| crystal | space group | theory | result |
|---|---|---|---|
| monoclinic K3CeNp2Se6 | C2/m | r2SCAN+rVV10 | formation energy -1.88 eV/atom |
| rhombohedral ordered Hg0.5Zn0.5Se0.5S0.5 | R3m | r2SCAN+SOC | valence spin splitting 11 meV; valence spin splitting coefficient α 0.14 eV Å; conduction spin splitting 0.00 meV; conduction spin splitting coefficient α 0.23 eV Å |
| monoclinic RbMgSn | C2/m | r2SCAN shifted to the HSE06 gap | refractive index at 589 nm (at 17° from c) 3.73; refractive index at 589 nm (at 23° from a) 4.26; refractive index at 589 nm (along b) 4.08 |
| Ba2RhNpS6 | C2/m | r2SCAN meta-GGA | electron density of states mass 2.8 m_e; effective density of conduction states at 300 K 1.2e+20 per cm³; distance to the next conduction band of its spin 0.02 eV; distance to the conduction bottom of the other spin 0.75 eV; hole mass 4.4 m_e; hole density of states mass 2.8 m_e |